Calculated properties

Task: estimate the PET-OMat-S (machine-learned potential) result for ordered Hf₀.₂₅Zr₀.₅Ti₀.₂₅N [Pmm2].
Answer: ΔHf -1.78 eV/atom

Q: What does PET-OMAD-S (machine-learned potential) give for ordered W₀.₅Mo₀.₅Ge₀.₅Si₁.₅ [Cm] (remark: without LO-TO splitting)?
A: The ω_max(Γ) is 404 cm-1.

Task: estimate the PET-OMat-S (machine-learned potential) result for the rubidium niobium telluride RbNbTe₃ [Cmc2₁].
Answer: V/N 35.5 Å³/atom

Q: What does rev-vdW-DF2 give for Sn3Ge2Si [I-4m2] (remark: without LO-TO splitting)?
A: The ω_max(Γ) is 317 cm-1.